{"compound": "BaCaTi2O6", "space_group": "#225", "system": "-1.5% biaxial strain in the (111) plane", "method": "PBEsol", "E_strain [meV per atom]": 6.668, "avg. in-plane stress (+ = tension) [GPa]": -5.907}
{"compound": "BiSbTe3", "space_group": "#160", "system": "-1.5% uniaxial strain along [11-20]", "method": "SevenNet-0+D3(BJ) (machine-learned potential)", "E_strain [meV per atom]": 0.686, "uniaxial stress (+ tensile, − compressive) [GPa]": -0.455}
{"compound": "CuGaSTe", "space_group": "#24", "system": "-0.8% biaxial strain in the (010) plane", "method": "PBE", "E_strain [meV per atom]": 0.732, "avg. in-plane stress (+ = tension) [GPa]": -0.584}
{"compound": "hcp gold", "space_group": "#194", "system": "+1% biaxial strain in the (11-20) plane", "method": "SevenNet-l3i5 (machine-learned potential)", "E_strain [meV per atom]": 1.098, "avg. in-plane stress (+ = tension) [GPa]": 1.018}
{"compound": "zirconium titanate", "space_group": "#65", "system": "+1.5% uniaxial strain along [001], other dimensions held", "method": "rigid-ion Morse (force field)", "E_strain [meV per atom]": 3.617, "uniaxial stress (+ tensile, − compressive) [GPa]": 6.557}
{"compound": "Cd5Sn", "space_group": "#155", "system": "+1% biaxial strain in the (0001) plane", "method": "PBE", "remark": "doubtful", "E_strain [meV per atom]": 1.432}
{"compound": "Sn2Ge2SeTe3", "space_group": "#6", "system": "+0.5% biaxial strain in the (001) plane", "method": "rev-vdW-DF2", "E_strain [meV per atom]": 0.290, "avg. in-plane stress (+ = tension) [GPa]": 0.345}
{"compound": "Li4AuCuSb2", "space_group": "#160", "system": "+1% biaxial strain in the (0001) plane", "method": "PET-OMat-S (machine-learned potential)", "E_strain [meV per atom]": 1.361, "avg. in-plane stress (+ = tension) [GPa]": 1.228}
{"compound": "LiAgTa2O6", "space_group": "#146", "system": "-1.5% biaxial strain in the (0001) plane", "method": "MACE-MPA-0 (machine-learned potential)", "E_strain [meV per atom]": 3.972, "avg. in-plane stress (+ = tension) [GPa]": -3.681}
{"compound": "Zn5S2Se2Te", "space_group": "#160", "system": "+2.4% biaxial strain in the (10-10) plane", "method": "Stillinger-Weber (force field)", "E_strain [meV per atom]": 11.05, "avg. in-plane stress (+ = tension) [GPa]": 3.135}
{"compound": "MoReS2Se2", "system": "2D slab, +1.5% biaxial strain in its plane", "method": "PET-MAD-S 1.6 (machine-learned potential)", "E_strain [meV per atom]": 4.700, "mean in-plane 2D stress (positive = tensile) [N/m]": 1.605}
{"compound": "hexagonal boron nitride", "system": "-1.2% biaxial strain in the (0001) plane", "method": "vdW-DF-cx", "E_strain [meV per atom]": 9.401, "avg. in-plane stress (+ = tension) [GPa]": -14.91}
{"compound": "copper monoxide", "space_group": "#131", "system": "+0.75% biaxial strain in the (001) plane", "method": "PET-OMAD-S (machine-learned potential)", "E_strain [meV per atom]": 0.602, "avg. in-plane stress (+ = tension) [GPa]": 1.194}
{"compound": "galena (PbS)", "space_group": "Fm-3m", "system": "+3.6% uniaxial strain along [111], other dimensions held", "method": "PBEsol", "E_strain [meV per atom]": 8.577, "uniaxial stress (+ tensile, − compressive) [GPa]": 3.014}
{"compound": "Pb5Hf4ZrO15", "space_group": "Cmm2", "system": "-1% biaxial strain in the (001) plane", "method": "MACE-MPA-0 (machine-learned potential)", "E_strain [meV per atom]": 2.148, "avg. in-plane stress (+ = tension) [GPa]": -2.310}
{"compound": "rock-salt titanium(III) nitride", "space_group": "#225", "system": "+1.5% biaxial strain in the (110) plane", "method": "PET-OMat-S (machine-learned potential)", "E_strain [meV per atom]": 6.915, "avg. in-plane stress (+ = tension) [GPa]": 7.598}